DFT results

Crystal	Space group	Case	Theory	Remark	Result	measured
Zr5AlC2	P-6m2, #187	point defect V_Al⁰, 32-atom cell, chemical potentials of the pure elements	PBEsol	-	E_f 2.60 eV	-
PbF3	-	(001) surface slab, with a thickness of about 9 Å	HSE06	-	computed lowest direct bandgap 4.090 eV	-
In2NAs	P1	neutral In vacancy (site 6 of 6), 24-atom cell	PBEsol	doubtful: the moment doesn't fit the electron count, so bands are partly filled on this k-mesh	net magnetic moment of the simulation cell (spin only) 1.798 μB; maximum local spin moment 0.423 μB	-
K5HBr4	I4/mmm, #139	point defect Cs_K (next to 6 Br), 1/15 substitution	AM05	-	computed largest E_g near the Fermi energy 3.171 eV; computed E_LUMO − E_HOMO 3.171 eV	-
LiSrP	P-6m2, #187	(11-20) facet, film thickness 4.2 Å	r²SCAN	-	average nearest-neighbour interatomic distance 2.553 angstrom; distance between the top and bottom atomic planes of the slab 2.831 angstrom; shortest interatomic distance d_min 2.333 angstrom	-
Mg2InN	-	(11-20) surface slab, slab thickness of about 8 Å, indexed in the ordered cell, In atoms nearest the surface replaced with Tl	PBEsol	doubtful	density of states within about 0.2 eV of the Fermi energy 0.283 states/eV per atom	-
Mg2SiO4	Fd-3m	Cd substituting for Si, 25% Cd	HSE06	doubtful: the cells may differ in a second way, such as a distortion that only some of them made, so their differences needn't come from the stated change	computed largest E_g near the Fermi energy 3.221 eV; computed E_LUMO − E_HOMO 1.708 eV	undoped Mg2SiO4 (forsterite, Pnma): band gap 8.4 eV (single crystal)
wurtzite zinc sulfide	P63mc, #186	point defect Cu_i⁰, S-rich limit, 36-atom supercell	PBEsol	-	E_f 2.77 eV	-